DFT results

r2SCAN-D4/SMD//B3LYP-D4 run on the aqueous oxidation of the Ge-H bond of Ge(GeH3)2(OH)-H (a cluster model of germanium) by H2O2, 3 further explicit waters, etchant at 1 mol/L, one-step oxidation (remark: this method missed its lab check; B3LYP-D4 and ωB97M-V disagree, so the saddle may be misplaced; ωB97M-V's barriers for Ge and SiGe are far above those from measured etch rates) finished: Gibbs free energy barrier at 25 °C (largest rise from the reactants or any preceding minimum) = 78.8 kJ mol⁻¹, base-10 logarithm of the per-bond Eyring rate in s⁻¹ at 25 °C and an etchant concentration of 1 mol L⁻¹ = -1.0
PBE0-D3(BJ)/SMD//B3LYP-D4 run on Ge–O bond cleavage in Ge(OH)₃-OGe(OH)₃ (a cluster model of GeO₂) by F⁻ in aqueous solution, 3 further explicit waters, etchant at 1 mol/L, an alternative to the lowest path found, associative path (remark: this method missed its lab check) finished: Gibbs free energy barrier at 25 °C (largest rise from the reactants or any preceding minimum) = 59.3 kJ mol⁻¹
ωB97M-V/C-PCM//B3LYP-D4 run on aqueous cleavage of the Si-O bond of Si(CH=CH2)(OH)2-OSiH3 (a cluster model of a low-k film or a silane's monolayer) by water (helped by H3PO4), 3 further explicit waters, etchant at 1 mol/L, an alternative to the lowest path found, direct path with no adduct (remark: this method missed its lab check) finished: Gibbs free energy barrier at 25 °C (largest rise from the reactants or any preceding minimum) = 103.8 kJ mol⁻¹
LC-ωPBE-D3(BJ)/SMD//B3LYP-D4 run on Si-N bond breaking by H2O in the water-solvated Si(OH)₃-N(CH₃)₂ cluster model of SiCN, 3 further explicit waters, in pure water, an alternative to the lowest path found, associative path (remark: this method missed its lab check; ωB97M-V's Si-N barriers are far below those from measured etch rates) finished: Gibbs free energy barrier at 25 °C (largest rise from the reactants or any preceding minimum) = 48.4 kJ mol⁻¹
LC-ωPBE-D3(BJ)/SMD//B3LYP-D4 run on oxidation of the Ge–Sn linkage in the GeSn model compound GeF₃–SnH₃ with AcOOH in H2O, 3 further explicit waters, etchant at 1 mol/L, an alternative to the lowest path found, multistep oxidation (remark: this method missed its lab check; rough, as a constrained structure stands in for a saddle) finished: Gibbs free energy barrier at 25 °C (largest rise from the reactants or any preceding minimum) = 113.2 kJ mol⁻¹
r2SCAN-D4/SMD//B3LYP-D4 run on wet-etch step in which HCl in water breaks the Hf-O bond of the HfO₂ cluster model Hf(OH)₃-OHf(OH)₃, 3 further explicit waters, etchant at 1 mol/L, its parts already together, a path on which the metal first binds the new group (remark: this method missed its lab check; the metal has fewer neighbors than in many solids, so may react far more easily than its film; the metal may hold too few waters; ωB97M-V's barriers on metals are below measured ones; forms with a further bridge, which can be much lower, were left out) finished: Gibbs free energy barrier at 25 °C (largest rise from the reactants or any preceding minimum) = 49.6 kJ mol⁻¹, common logarithm of the transition-state theory (TST) rate per bond per second with 1 molar pre-associated etchant at 25 °C = 4.1
ωB97M-V/C-PCM//B3LYP-D4 run on aqueous cleavage of the Si-N bond of Si(OH)3-NH2 (a cluster model of silicon nitride) by NH2OH (by its O), 3 further explicit waters, etchant at 1 mol/L, associative path (remark: this method missed its lab check; ωB97M-V's Si-N barriers are far below those from measured etch rates) finished: Gibbs free energy barrier at 25 °C (largest rise from the reactants or any preceding minimum) = 60.4 kJ mol⁻¹, base-10 logarithm of the per-bond Eyring rate in s⁻¹ at 25 °C and an etchant concentration of 1 mol L⁻¹ = 2.2
ωB97M-V/C-PCM//B3LYP-D4 run on wet-etch reaction in which aqueous H₃PO₄ cleaves the Si-O bond of Si(OH)₃-OPO(OH)₂ (a molecular model of phosphosilicate glass), 3 further explicit waters, etchant at 1 mol/L, associative path (remark: this method missed its lab check) finished: Gibbs free energy barrier at 25 °C (largest rise from the reactants or any preceding minimum) = 19.8 kJ mol⁻¹, base-10 logarithm of the per-bond Eyring rate in s⁻¹ at 25 °C and an etchant concentration of 1 mol L⁻¹ = 9.3